First-principles data

When TiTc2(110) surface (I4/mmm) (sites: 1) is calculated with RPA, on RPBE's structures, the adsorption energy of OH in the random phase approximation is -1.29 eV, the adsorption energy of CH in the random phase approximation is 0.06 eV and the OH adsorption energy minus CH adsorption energy in the random phase approximation is -1.34 eV.